Simulation summary

| Compound | Symmetry | experiment | Theory | Result |
|---|---|---|---|---|
| ScIrSn | F-43m | - | DFT-LDA | stiffness matrix element C44 32.97 GPa; Poisson's ratio (Hill) 0.372; polycrystalline longitudinal sound velocity 4.409 km/s; polycrystalline transverse sound velocity 1.993 km/s; θD^el 245.3 K |
| rhombohedral Al2GaIn2Sb5 | R3m | - | GAM | stiffness matrix element C44 20.93 GPa; Poisson's ratio (Hill) 0.237; empirical Vickers hardness estimate 3.561 GPa; polycrystalline longitudinal sound velocity 3.811 km/s; polycrystalline transverse sound velocity 2.238 km/s; θD^el 228.1 K |
| cubic In2PtPd | Fm-3m | - | BEEF-vdW | stiffness matrix element C44 39.93 GPa; Poisson's ratio (Hill) 0.396 |
| half-Heusler NiZrGe | - | - | HSE06 hybrid DFT | stiffness matrix element C44 92.39 GPa; Poisson's ratio (Hill) 0.252; polycrystalline longitudinal sound velocity 6.077 km/s; polycrystalline transverse sound velocity 3.501 km/s; θD^el 453.5 K |
| cubic Ni2TiMg | Fm-3m | - | DFT (PBEsol) | stiffness matrix element C44 71.15 GPa; unscreened plasma energy averaged over polarisation directions 5.059 eV; orientationally averaged ρλ figure of merit 7.777 10⁻¹⁶ Ω m²; Poisson's ratio (Hill) 0.331; polycrystalline longitudinal sound velocity 5.955 km/s; polycrystalline transverse sound velocity 2.995 km/s |
| cubic AgPtY2 | Fm-3m | - | WC | stiffness matrix element C44 36.02 GPa; Poisson's ratio (Hill) 0.349; polycrystalline longitudinal sound velocity 3.946 km/s; polycrystalline transverse sound velocity 1.901 km/s; θD^el 228.4 K |
| rhombohedral ZrLuPSe | R3m | - | PET-MAD-S 1.6 (machine-learned potential) | stiffness matrix element C44 71.23 GPa; Poisson's ratio (Hill) 0.263; polycrystalline longitudinal sound velocity 4.838 km/s; polycrystalline transverse sound velocity 2.744 km/s; θD^el 331.4 K |
| tetragonal InAgHg2Se4 | I-42m | - | PET-OMAD-S (machine-learned potential) | stiffness matrix element C44 21.42 GPa; Poisson's ratio (Hill) 0.371; polycrystalline longitudinal sound velocity 3.188 km/s; polycrystalline transverse sound velocity 1.445 km/s; θD^el 159.7 K |
| rhombohedral Bi2S2Se | R-3m | - | PET-MAD-S 1.6+D3(BJ) (machine-learned potential) | stiffness matrix element C44 18.05 GPa; Poisson's ratio (Hill) 0.275 |
| hexagonal PdZrSi | P-6m2 | - | PET-OMAD-S (machine-learned potential) | stiffness matrix element C44 79.74 GPa; frequency of the highest optical mode at Γ in the computed cell 354.1 1/cm; Poisson's ratio (Hill) 0.303; polycrystalline longitudinal sound velocity 5.625 km/s; polycrystalline transverse sound velocity 2.990 km/s; θD^el 391.2 K |
| rhombohedral RhTa3Hf2 | R-3m | - | SevenNet-l3i5 (machine-learned potential) | stiffness matrix element C44 25.72 GPa; Poisson's ratio (Hill) 0.408; polycrystalline longitudinal sound velocity 3.725 km/s; polycrystalline transverse sound velocity 1.468 km/s; θD^el 185.4 K |
| tetragonal AgPt4Pd4 | I4/mmm | - | EAM (force field) | stiffness matrix element C44 81.20 GPa; frequency of the highest optical mode at Γ in the computed cell 186.9 1/cm; excess enthalpy over a mechanical mixture of I4/mmm Pt8Ag and I4/mmm Pd8Ag -9.568 meV per atom; Poisson's ratio (Hill) 0.383; polycrystalline longitudinal sound velocity 4.373 km/s; polycrystalline transverse sound velocity 1.908 km/s |
| magnesite (magnesium carbonate) | R-3c | C44 = 54.8 GPa (magnesite, 298 K), Poisson's ratio = 0.251 (calcite type, 298 K, Hill average of single-crystal stiffnesses, ultrasonic pulse), longitudinal speed of sound = 8.2 km/s (magnesite), transverse speed of sound = 4.75 km/s (magnesite), Debye temperature = 746.8 K (single crystal, 298 K, from elastic constants, Hill average from single-crystal elastic constants, ultrasonic pulse) | PET-OMAD-S (machine-learned potential) | stiffness matrix element C44 57.27 GPa; Poisson's ratio (Hill) 0.230; polycrystalline longitudinal sound velocity 8.299 km/s; polycrystalline transverse sound velocity 4.913 km/s; θD^el 770.2 K |
| tetragonal SnHgNa2S4 | I-4 | - | SevenNet-0 (machine-learned potential) | stiffness matrix element C44 12.70 GPa; frequency of the highest optical mode at Γ in the computed cell 319.5 1/cm; Poisson's ratio (Hill) 0.373; polycrystalline longitudinal sound velocity 3.280 km/s; polycrystalline transverse sound velocity 1.475 km/s; θD^el 163.2 K |
| hexagonal Au2HfMgSi2 | P-6m2 | - | MACE-MPA-0 (machine-learned potential) | stiffness matrix element C44 53.89 GPa; Poisson's ratio (Hill) 0.300; polycrystalline longitudinal sound velocity 4.100 km/s; polycrystalline transverse sound velocity 2.193 km/s; θD^el 281.0 K |
| tetragonal LiAu4 | I4/mmm | - | PET-OMat-S (machine-learned potential) | stiffness matrix element C44 22.95 GPa; Poisson's ratio (Hill) 0.410; polycrystalline longitudinal sound velocity 2.672 km/s; polycrystalline transverse sound velocity 1.045 km/s; θD^el 137.4 K |
| YZrTi2P2 | I4mm | - | PET-OMat-S (machine-learned potential) | stiffness matrix element C44 83.47 GPa; Poisson's ratio (Hill) 0.240; polycrystalline longitudinal sound velocity 6.377 km/s; polycrystalline transverse sound velocity 3.728 km/s; θD^el 472.8 K |
| trigonal AlGa3N3P | P3m1 | - | MACE-MPA-0 (machine-learned potential) | stiffness matrix element C44 57.92 GPa; Poisson's ratio (Hill) 0.266; empirical Vickers hardness estimate 9.764 GPa; polycrystalline longitudinal sound velocity 6.483 km/s; polycrystalline transverse sound velocity 3.658 km/s; θD^el 511.6 K |
| rhombohedral AlNaS2 | R-3m | - | MACE-MPA-0 (machine-learned potential) | stiffness matrix element C44 30.57 GPa; Poisson's ratio (Hill) 0.234; polycrystalline longitudinal sound velocity 6.562 km/s; polycrystalline transverse sound velocity 3.866 km/s; θD^el 484.3 K |
| hexagonal Ni2W | P6/mmm | - | EAM (force field) | stiffness matrix element C44 41.38 GPa; Poisson's ratio (Hill) 0.334; polycrystalline longitudinal sound velocity 4.507 km/s; polycrystalline transverse sound velocity 2.251 km/s; θD^el 319.8 K |
| tetragonal Sr3BN3 | P4/mmm | - | PET-MAD-S 1.6 (machine-learned potential) | stiffness matrix element C44 10.51 GPa; Poisson's ratio (Hill) 0.324 |
| AlRuPdIn | F-43m | - | HSE06 hybrid DFT | stiffness matrix element C44 76.17 GPa; Poisson's ratio (Hill) 0.354; polycrystalline longitudinal sound velocity 5.177 km/s; polycrystalline transverse sound velocity 2.464 km/s; θD^el 333.2 K |
| trigonal Ni2LaBaAs2 | P-3m1 | - | PET-OMat-S (machine-learned potential) | stiffness matrix element C44 30.10 GPa; Poisson's ratio (Hill) 0.318; polycrystalline longitudinal sound velocity 4.138 km/s; polycrystalline transverse sound velocity 2.136 km/s; θD^el 252.0 K |
| HfPdZn2 | F-43m | - | HSE06 hybrid DFT | stiffness matrix element C44 63.04 GPa; Poisson's ratio (Hill) 0.388 |